DFT results

compound, system, method, remark, result
V_O defect in the interface region of a-Al₂O₃ on a-In₃GaZn₂O₈, distance from interface 1 into the amorphous Al₂O₃: 5.2 Å, r2SCAN, one site in one model; one charge is only metastable; a nearby site is lower; a lower state of another sort isn't counted; a lower structure may be missing; the same calculation in HSE06 missed its lab check, defect level (+2/+1) above EV of a-In₃GaZn₂O₈ 2.94 eV; defect level (+2/0) above EV of a-In₃GaZn₂O₈ 2.64 eV
V_O defect in the interface region of a-HfO₂ on a-In₃GaZn₂O₈, distance from interface 1 into the amorphous In₃GaZn₂O₈: 2.9 Å, HISS, one site in one model; the glass itself may hold the carrier; includes a wider rearrangement of the stack; a lower structure may be missing; the same calculation in HSE06 missed its lab check, defect level (+2/0) above EV of a-In₃GaZn₂O₈ 3.14 eV